Dy3CdO2(BH4)2Br4F (P3), (0001) surface by r²SCAN+rVV10 (remark: 4f levels left out) => semilocal electron affinity 3.59 eV, semilocal ionisation energy 7.77 eV
(001)-oriented Bi2OSe2 surface (P4/nmm, No. 129) by r²SCAN+rVV10 => semilocal electron affinity 4.45 eV, semilocal ionisation energy 5.34 eV
(110)-oriented Cs2HfI4Br2 surface (Imm2, No. 44) by r²SCAN+rVV10 (remark: about 0.4 eV more on a face of like energy) => semilocal electron affinity 3.20 eV, semilocal ionisation energy 5.67 eV
(010)-oriented InSb2Se surface (P-1, No. 2) by r²SCAN+rVV10 => semilocal electron affinity 4.21 eV, semilocal ionisation energy 4.84 eV
(010)-oriented AgInS2 surface (Pna21, No. 33) by r²SCAN+rVV10 => semilocal electron affinity 5.03 eV, semilocal ionisation energy 5.96 eV
(0001)-oriented PbCd7Cl12F6 surface (P312, No. 149) by r²SCAN+rVV10 => semilocal electron affinity 6.04 eV, semilocal ionisation energy 8.21 eV
(001)-oriented LaPSe4 surface (P21/m, No. 11) by r²SCAN+rVV10 => semilocal electron affinity 4.51 eV, semilocal ionisation energy 5.91 eV
(110)-oriented CuCl2 surface (Pnnm, No. 58) by r²SCAN+rVV10 => semilocal electron affinity 6.22 eV, semilocal ionisation energy 7.36 eV
(0001)-oriented Cs2Ba2SrO4 surface (R3m, No. 160) by r²SCAN+rVV10 => semilocal electron affinity -0.30 eV, semilocal ionisation energy 1.55 eV
(001)-oriented Ag2MgSiSe3S surface (Cm, No. 8) by r²SCAN+rVV10 => semilocal electron affinity 3.74 eV, semilocal ionisation energy 5.09 eV
Na3AsO3S (R3c), (11-20) surface by r²SCAN+rVV10 => semilocal electron affinity 1.25 eV, semilocal ionisation energy 5.16 eV
(11-20)-oriented Cd4ZnTe5 surface (R3m, No. 160) by r²SCAN+rVV10 => semilocal electron affinity 4.13 eV, semilocal ionisation energy 5.38 eV